## α-cristobalite SiO2(101) surface with 4.9 single silanol groups/nm², reaction Ga-O-H* + ZnEt2 → Ga-O-ZnEt* + C2H6 (next cycle's ligand exchange; following O-H* + GaMe3 → O-GaMe2* + CH4 and then O-GaMe2* + H2O → O-GaMe(OH)* + CH4 and then O-GaMe(OH)* + H2O → O-Ga(OH)2* + CH4; the grafted Ga is bonded to one O and one OH of the surface), periodic cell with a 1.63 nm² cross section
r2SCAN+rVV10 results
remark: the starting surface has a lower form
length of the newly formed Zn–O bond in the product: 1.79 Å